compound, space group, system, method, remark, result
Ga4SeS3, C2/m, "sheet, 2 layers", rVV10, -, electron affinity 4.46 eV
CsVS2O8, "P-3, no. 147", "neutral H interstitial, 36-atom cell, from the pure elements", DFT (PBEsol), -, defect formation energy 0.61 eV
SnGe2Si3N8, "Imm2, no. 44", "neutral Si vacancy (4-fold site), 28-atom cell", r2SCAN meta-GGA, "doubtful: the cell, or its vacuum, may be too small for this result", mean outward shift of the defect site's first shell of neighbours 0.418 Å; largest shift of a host atom 0.506 Å
TiPt3Si6, "P3m1, no. 156", "neutral interstitial Pt, 30-atom cell, from the pure elements", MS1, doubtful: it includes the strain energy of another functional's geometry, defect formation energy -0.57 eV
magnesium hexafluorozirconate (MgZrF6), "Fm-3m, no. 225", "Bi-for-Zr substitution, 1 in 4", r2SCAN meta-GGA, -, net spin moment of the cell 1 μB; largest spin moment on one atom 0.199 μB
CdZnS2, I-4m2, "Al substituting for Zn, 1 in 8", MACE-MPA-0 (machine-learned potential), -, substitution energy -0.23 eV
(110) SrCaAg surface, "C2/m, no. 12", 12.1 Å film, DFT (PBEsol), -, surface energy 0.64 J/m²
Mn6Fe6CoNi2, "Cm, no. 8", -, optPBE-vdW, doubtful, density of states within about 0.4 eV of the Fermi level 1.420 states/eV per atom; spin polarisation near the Fermi level -3.76 %; largest spin moment on one atom 1.044 μB
(100) Ir2Co4Pt surface, "Imm2, no. 44", 3.9 Å film, PET-OMat-S (machine-learned potential), -, surface energy 2.44 J/m²
BeZn4S5, "I-4m2, no. 119", -, HSE06 hybrid DFT, -, mean electron mass 0.24 electron masses
Co3Si, "P6_3/mmc, no. 194", "vanadium-for-Si substitution, 1 in 6", r²SCAN+rVV10, -, density of states within about 0.4 eV of the Fermi level 1.039 states/eV per atom
CaNi2SiAs, "I4mm, no. 107", "P-for-As substitution, 1 in 5", DFT (PBEsol), -, density of states within about 0.4 eV of the Fermi level 0.608 states/eV per atom
Pt2AgSe4, "I4_1/amd, no. 141", "N-for-Se substitution, 1 in 16", HSE06 hybrid DFT, -, density of states within about 0.4 eV of the Fermi level 0.351 states/eV per atom
RuRh3, -, "(100) surface slab, about 8 Å thick", AM05, -, density of states within about 0.2 eV of the Fermi level 1.701 states/eV per atom
Ca2CrTaO6, "C2/m, no. 12", "neutral Cr vacancy, 40-atom cell", HSE06 hybrid DFT, not the ground state; doubtful: the result may owe much to the strain of another method's geometry, calculated widest gap near the Fermi level 1.363 eV; calculated gap between filled and empty levels 1.363 eV
Ga2TeS, Cm, "Zn substituting for Ga (site 1 of 6), 1 in 18", DFT-LDA, doubtful: it includes the strain energy of another functional's geometry, substitution energy 0.56 eV